Simulation summary

r²SCAN+rVV10 predicts that the (11-22) surface of SnTe5 (P-3m1) has an E_vac − EF of 4.9 eV.